Calculated properties

According to HSE06, a substitutional beryllium impurity at the boron site paired with a substitutional beryllium impurity at the boron site in h-BN in P63/mmc (at the measured lattice, charge -1, spin 1/2, about C2 symmetry, nucleus: B with 3 N at 1.41 to 1.47 Å, 3.86 Å from the atom with the most spin, mean of 2 alike) (remark: in a test radical the isotropic part was over 25% off the all-electron value) has an isotropic ¹¹B hyperfine coupling a of 2.33 MHz and an axial ¹¹B hyperfine coupling b (A∥ = a + 2b) of 1.01 MHz.